Calculations on Ru$_{2}$Cu$_{3}$Pt$_{5}$Al$_{4}$ in Amm2 with HSE06 (remark: doubtful: it includes the strain energy of another functional's geometry) yield an energy of mixing from RuCu4Al2 and RuPt4Al2 in the I4mm structure of -159.1 meV/atom.

With HSE06, we obtain for Ru$_{2}$Cu$_{7}$PtAl$_{4}$ in Amm2 (remark: doubtful: it includes the strain energy of another functional's geometry) an energy of mixing from RuCu4Al2 and RuPt4Al2 in the I4mm structure of -64.72 meV/atom.